Calculated properties

trigonal Hf₃WSe₅Te₃ (No. 156) / rVV10 / formation energy from the elements -0.8 eV atom⁻¹